First-principles data

Within rev-vdW-DF2, N occupying an interstitial site under the (131) surface of TiSi2 in the C54 structure with mixed Si/Ti termination (axes a < b < c, the most weakly bound atom of an adsorbed layer of 9.5 N atoms/nm² (7 per cell), with the others left on the surface, most stable site 2.15 to 4.3 Å deep) (remark: the layer reconstructs the surface, and other reconstructions may be lower) is found to have a vibrational frequency of N in the fixed host (lowest of three modes) of 329 cm⁻¹, a vibrational frequency of N in the fixed host (middle of three modes) of 622 cm⁻¹ and a vibrational frequency of N in the fixed host (highest of three modes) of 738 cm⁻¹.
Within rev-vdW-DF2, subsurface nitrogen occupying an interstitial position in Al-terminated Al3Ti(110) (N coverage 5.7 atoms/nm² (4 per cell), most weakly bound atom at its most stable subsurface site within 2.15 Å of the surface, the rest staying adsorbed) is found to have a vibrational frequency of N in the fixed host (lowest of three modes) of 369 cm⁻¹, a vibrational frequency of N in the fixed host (middle of three modes) of 509 cm⁻¹ and a vibrational frequency of N in the fixed host (highest of three modes) of 669 cm⁻¹.
Within rev-vdW-DF2, subsurface N interstitial in Mo(100) (N coverage 10.1 atoms/nm² (8 per cell), most weakly bound atom at its most stable subsurface site within 2.15 Å of the surface, the rest staying adsorbed) is found to have a vibrational frequency of N in the fixed host (lowest of three modes) of 359 cm⁻¹, a vibrational frequency of N in the fixed host (middle of three modes) of 416 cm⁻¹ and a vibrational frequency of N in the fixed host (highest of three modes) of 601 cm⁻¹.
Within rev-vdW-DF2, the transition state for N penetration into the Ru(10-11) surface (1.5 × 10¹⁴ N atoms/cm², between the preferred subsurface site in the top 2.15 Å and the preferred site 2.15–4.3 Å deep) is found to have a vibrational frequency of N in the fixed host (lower of two modes across the path) of 754 cm⁻¹ and a vibrational frequency of N in the fixed host (higher of two modes across the path) of 788 cm⁻¹.
one additional N atom incorporated in an amorphous Ti35Al15N50 matrix (in one cell, at the most stable site, with nearby atoms Al 1.98, Al 2.01, Ti 2.13, Ti 2.38, Ti 2.46, Ti 2.69, Ti 2.70 Å away) was studied in r²SCAN (remark: a learned potential made the glass), where its vibrational frequency of N in the fixed host (lowest of three modes) equals 265 cm⁻¹, its vibrational frequency of N in the fixed host (middle of three modes) equals 369 cm⁻¹ and its vibrational frequency of N in the fixed host (highest of three modes) equals 572 cm⁻¹.
an extra N atom in amorphous Ru72B28 (in one cell, at the most stable site, with nearby atoms Ru 1.98, Ru 1.99, Ru 2.02, Ru 2.03, Ru 2.05 Å away) was studied in r²SCAN (remark: a most stable site has a host atom moved to another place, and a lower one may have been missed; a learned potential made the glass), where its vibrational frequency of N in the fixed host (lowest of three modes) equals 492 cm⁻¹, its vibrational frequency of N in the fixed host (middle of three modes) equals 551 cm⁻¹ and its vibrational frequency of N in the fixed host (highest of three modes) equals 632 cm⁻¹.